DFT results

With AM05, we obtain for GaPb2SbO6 [P4/mmm, No. 123] a computed smallest direct gap of 0.758 eV. Calculations on a free-standing 2D crystal of ScGaS3 with PBE+D3(BJ) yield an electron affinity of 5.60 eV.